DFT results

non-crystalline Ga-Zn oxide of metal composition Ga:Zn = 2:1, O atom (bonded to 3 Ga at 1.83 to 1.96 Å), pristine, quenched model 6; HSE06 on r2SCAN geometries (remark: such values missed their lab check; a learned potential made the glass); NQCC C_Q for ¹⁷O: 5.68 MHz
amorphous In-Ga oxide (In:Ga = 3:1), O atom (bonded to 3 In and 1 Ga; 2.70 Å from the defect) at an O vacancy holding one H (charge -1; as H on metal; the missing O was bonded to 3 In and 1 Ga; nearest metals Ga at 1.7 Å, In at 1.9 Å, In at 2.4 Å, In at 2.5 Å and In at 3.6 Å); DFT (r2SCAN) (remark: such values missed their lab check; a learned potential made the glass; it may ionize in a larger cell; metals trap two of the electrons, and in HSE06 such forms are almost never as stable as charge +1); NQCC C_Q for ¹⁷O: -2.57 MHz; EFG asymmetry parameter η: 0.87
non-crystalline In-Zn oxide of metal composition In:Zn = 1:5, O atom (bonded to 4 Zn; 3.32 Å from the defect) at interstitial H (charge -1; as H on metal; nearest metals Zn at 1.7 Å, Zn at 1.7 Å, Zn at 1.9 Å, Zn at 3.1 Å and Zn at 3.2 Å); HSE06 on r2SCAN geometries (remark: such values missed their lab check; a learned potential made the glass; usually not the lowest form at this charge); NQCC C_Q for ¹⁷O: 2.81 MHz
a-InGaZnO (In:Ga:Zn = 1:4:1), O atom (bonded to 3 Ga and 1 Zn; 3.50 Å from the defect) at interstitial H (charge +1; as a hydroxyl; nearest metals Zn at 2.5 Å, Ga at 2.5 Å, Ga at 2.6 Å, Zn at 2.6 Å and Ga at 2.7 Å); HSE06 on r2SCAN geometries (remark: such values missed their lab check; a learned potential made the glass); NQCC C_Q for ¹⁷O: -3.42 MHz
non-crystalline In-Ga oxide of metal composition In:Ga = 1:1, O atom (bonded to 2 In and 1 Ga; 2.58 Å from the defect) at an O vacancy holding one H (charge -1; as H on metal; the missing O was bonded to 2 In and 1 Ga; nearest metals Ga at 1.5 Å, In at 1.8 Å, In at 2.3 Å, Ga at 3.0 Å and Ga at 3.3 Å); HSE06 on r2SCAN geometries (remark: such values missed their lab check; a learned potential made the glass; it may ionize in a larger cell; metals trap two of the electrons, and in HSE06 such forms are almost never as stable as charge +1; the sign means little, as η is near 1); NQCC C_Q for ¹⁷O: -6.31 MHz
non-crystalline In-Zn oxide of metal composition In:Zn = 2:1, O atom (bonded to 3 In; 2.79 Å from the defect) at an O vacancy holding one H (charge +1; as H on metal; the missing O was bonded to 3 In and 1 Zn; nearest metals In at 2.1 Å, Zn at 2.4 Å, In at 2.6 Å, In at 2.7 Å and In at 3.0 Å); LAK on r2SCAN geometries (remark: such values missed their lab check; a learned potential made the glass; includes a lasting rearrangement of the glass); NQCC C_Q for ¹⁷O: 3.74 MHz
a-InGaZnO (In:Ga:Zn = 3:1:1), O atom (bonded to 1 In and 2 Ga; 3.92 Å from the defect) at an O vacancy with one H 3.6 Å away (charge -1; as H on metal; the missing O was bonded to 2 In and 1 Zn; the metals nearest to the vacant site are In at 1.6 Å, In at 2.1 Å, In at 2.2 Å, Zn at 2.6 Å and Zn at 3.1 Å); DFT (r2SCAN) (remark: such values missed their lab check; a learned potential made the glass; it may ionize in a larger cell; metals trap two of the electrons, and in HSE06 such forms are almost never as stable as charge +1); NQCC C_Q for ¹⁷O: 3.28 MHz; EFG asymmetry parameter η: 0.37
a-InGaZnO (In:Ga:Zn = 5:1:6), O atom (bonded to 2 In and 2 Zn; 1.91 Å from the defect) at interstitial H (charge -1; as a hydroxyl; nearest metals Zn at 2.4 Å, In at 2.4 Å, Zn at 2.4 Å, In at 2.5 Å and Zn at 2.9 Å); DFT (r2SCAN) (remark: such values missed their lab check; a learned potential made the glass; the structure isn't a minimum in HSE06; it may ionize in a larger cell; metals trap two of the electrons, and in HSE06 such forms are almost never as stable as charge +1); NQCC C_Q for ¹⁷O: 4.10 MHz; EFG asymmetry parameter η: 0.07
non-crystalline Ga-Zn oxide of metal composition Ga:Zn = 1:5, O atom (bonded to 1 Ga and 3 Zn; 2.65 Å from the defect) at an O vacancy holding one H (charge +1; as H on metal; the missing O was bonded to 2 Ga and 1 Zn; nearest metals Ga at 1.9 Å, Ga at 2.0 Å, Zn at 2.6 Å, Zn at 3.0 Å and Zn at 3.4 Å); LAK on r2SCAN geometries (remark: such values missed their lab check; a learned potential made the glass); NQCC C_Q for ¹⁷O: -1.37 MHz
a-InGaZnO (In:Ga:Zn = 3:2:1), O atom (bonded to 2 Ga and 1 Zn; 3.63 Å from the defect) at interstitial H (charge -1; as a hydroxyl; nearest metals Zn at 2.4 Å, Ga at 2.4 Å, Ga at 2.5 Å, Ga at 2.7 Å and In at 2.9 Å); LAK on r2SCAN geometries (remark: such values missed their lab check; a learned potential made the glass; metals trap two of the electrons, and in HSE06 such forms are almost never as stable as charge +1; includes a lasting rearrangement of the glass); NQCC C_Q for ¹⁷O: 4.75 MHz
non-crystalline In-Zn oxide of metal composition In:Zn = 1:2, O atom (bonded to 1 In and 3 Zn; 3.84 Å from the defect) at an O vacancy (charge +2; the missing O was bonded to 1 In and 3 Zn; nearest metals Zn at 2.3 Å, In at 2.4 Å, Zn at 2.8 Å, Zn at 2.9 Å and Zn at 3.0 Å); HSE06 on r2SCAN geometries (remark: such values missed their lab check; a learned potential made the glass; the sign means little, as η is near 1); NQCC C_Q for ¹⁷O: -1.32 MHz
amorphous Ga-Zn oxide (Ga:Zn = 5:1), O atom (bonded to 2 Ga and 1 Zn; 2.88 Å from the defect) at an O vacancy (charge 0; the missing O was bonded to 3 Ga; nearest metals Ga at 1.5 Å, Ga at 1.7 Å, Ga at 2.9 Å, Ga at 3.0 Å and Zn at 3.5 Å); LAK on r2SCAN geometries (remark: such values missed their lab check; a learned potential made the glass); NQCC C_Q for ¹⁷O: 4.89 MHz